Computed values

With r2SCAN+U+rVV10, we obtain for Cr11O15Cl3 (R-3) a crystallographic density Dx of 4.83 g cm⁻³ and a signed distance to the hull of all other phases (positive above) of 78 meV atom⁻¹.

With r2SCAN+rVV10, we obtain for Ca3MgSb2N6 (C2/m) a volume of 12.5 Å3/atom.

With r2SCAN+rVV10, we obtain for CsPaO3 (Pm-3m) a theoretical smallest direct gap of 3.35 eV.

Calculations on the (101) surface of Ti4F15 (P21) with r2SCAN+U+rVV10 yield a surface formation energy of 0.24 J/m^2.

With r2SCANh, we obtain for TlCu15Zn8Sn8S32 (P-4) a volume of 20.3 Å3/atom.

Calculations on the (11-20) surface of Bi6TaO12 (R-3) with r2SCAN (remark: on (11−20), nearest to O) yield an energy barrier for dissociating gaseous H2 on the surface (r²SCAN) of 0.7 eV and an ETS for H2 dissociation in r2SCAN of 0.70 eV.

Calculations on SiTe (R3m) with rev-vdW-DF2 yield a magnetic moment of 0.00 μB per atom.

Calculations on AuInSn (F-43m) with r2SCAN yield a magnetic moment of 0.00 μB per atom.

Calculations on Cs2Na2SnSi11As10P2 (Pm) with G0W0 with spin-orbit coupling yield a theoretical E_gap of 2.19 eV.

Calculations on the (0 1 0) surface of Sr2Ca3C3P2 (Pnma) with r2SCAN yield an adsorption energy of the undissociated NH3 molecule with the r²SCAN meta-GGA of -1.18 eV.

Calculations on FeCoPd (P4mm) with r2SCAN yield a formation energy from the elements of -0.13 eV/atom.

With r2SCAN, we obtain for the (10-11) surface of FeMoN2 (P63/mmc) an electron work function of 4.45 eV.